First-principles data

1. Li3CuAl2O6 (C2/m): r²SCAN shifted to the HSE06 gap RI (λ = 589 nm, ⊥ ab plane) 1.94, refractive index along the b axis at 589 nm 2.15, index of refraction for a-polarized light (589 nm) 2.16
2. RbNaCuBr4 (P-1): r²SCAN+rVV10 shifted to the HSE06 gap computed absorption onset relative to the band gap 0.03 eV, energy at which direct absorption first reaches 10 per micrometre 1.94 eV, linear absorption coefficient (direct transitions, 589 nm) 7.8 per μm, limiting efficiency of a 0.5-micrometre-thick solar cell based on the direct absorption spectrum 25.4 %